Task: estimate the r2SCAN+rVV10 result for a shorted capacitor of tetragonal (P4mm) PbTiO3 (001) between Rh(001) electrodes (16 cation planes thick, ending in TiO2 below and PbO above, fcc Rh strained to fit the film, abrupt single-domain model, polarized toward the top interface) (remark: not checked against measurements).
Answer: Pz(film center)/Pz(bulk) 100 %

Task: estimate the r2SCAN+rVV10 result for a shorted capacitor of wurtzite Al0.67Sc0.33N (0001) on Pt(111) and under Ti(0001) (8 cation planes thick, ordered alloy with zigzag chains of the rarer cation, fcc Pt and hcp Ti strained to fit the film, single domain, polarized away from the top interface) (remark: not checked against measurements; an electrode reconstructed; an interface reacted).
Answer: Pz(film center)/Pz(bulk) 107 %

Q: What does r2SCAN+rVV10 give for (0001)-oriented wurtzite AlN between shorted (111)-oriented platinum electrodes (8 cation planes thick, fcc Pt strained to fit the film, single domain, with 1/3 O added for each outermost cation at its top interface, polarized toward the top interface) (remark: not checked against measurements; an electrode reconstructed; an interface reacted)?
A: The Pz(film center)/Pz(bulk) is 97 %.

Q: What does r2SCAN+rVV10 give for a tetragonal BaTiO3(001) thin film (space group P4mm) with platinum (001) top and bottom electrodes shorted together (17-cation-plane film, TiO2-ended, fcc Pt epitaxially strained to the film, abrupt interfaces, one polar domain, outermost cation layer at the top interface 100 % Hf, positive bound charge at the top interface) (remark: not checked against measurements)?
A: The Pz(film center)/Pz(bulk) is 104 %.

Task: estimate the r2SCAN+rVV10 result for a shorted capacitor of polar (Pca21) Hf0.5Zr0.5O2 (001) on Ti-ended TiN(111) and under Ta(110) (8 cation planes thick, ordered alloy, rock-salt TiN and bcc Ta strained to fit the film, abrupt single-domain model, polarization counted from cubic fluorite, polarized toward the top interface) (remark: not checked against measurements).
Answer: Pz(film center)/Pz(bulk) 111 %

Task: estimate the r2SCAN+rVV10 result for a capacitor stack at 0 V (film: wurtzite Al0.86Sc0.14N (0001), both electrodes: W-terminated WN (0001)) (8-cation-layer monodomain film, minority cations ordered in zigzag chains, sharp interfaces, NiAs-structure WN electrodes strained to the film lattice) (remark: not checked against measurements).
Answer: Pz(film center)/Pz(bulk) 102 %

Task: estimate the r2SCAN+rVV10 result for the W/o-HfO2/W stack in short circuit ((001)-oriented Pca2_1 film, (110)-oriented metal) (film thickness 10 cation planes, BCC W electrodes strained to the film, sharp interfaces, single domain, cubic fluorite reference for P) (remark: not checked against measurements).
Answer: Pz(film center)/Pz(bulk) 105 %

Task: estimate the r2SCAN+rVV10 result for the Ru/o-ZrO2/Ru stack in short circuit ((111)-oriented Pca2_1 film, (0001)-oriented metal) (6 cation planes thick, hcp Ru strained to fit the film, abrupt single-domain model, polarization counted from cubic fluorite, with 1/2 F added for each outermost cation at its top interface, polarized away from the top interface) (remark: not checked against measurements).
Answer: Pz(film center)/Pz(bulk) 107 %